MnAl6Si2(10-10) surface (P-62m), 5.9 Å thick film
functional: HSE12s
remark: doubtful
vacuum work function: 4.2 eV

Ga8Te3Se5 (Pm), neutral Se-on-Te antisite defect (site 2 of 3), 32-atom host supercell
functional: HSE06+D3(BJ)
calculated largest gap near EF: 1.366 eV
calculated electronic gap between occupied and empty levels: 1.366 eV

ZnPbTi4N2 (P-6m2), substitutional O impurity at the N site, dopant: O, 25%
functional: r2SCAN+rVV10
lattice parameter along the a axis: 3.094 Å
lattice constant c: 13.42 Å
average distance from the impurity site to the 6 nearest atoms: 2.105 Å
lattice volume change on a per-atom basis: 0.116 %

LuScO3(100) surface (Pnma), 8.4 Å thick film
functional: HSE12
remark: doubtful: it includes the strain energy of another functional's geometry
surface formation energy: 1.5 J/m²